Simulation summary

Within HISS, the neutral Ba vacancy (14-fold site) in Ba4CaInAl5 (space group P-6m2, hexagonal) (calculated in a cell of 44 atoms) is found to have a DOS near E_F (about ±0.4 eV) of 0.489 states/eV per atom.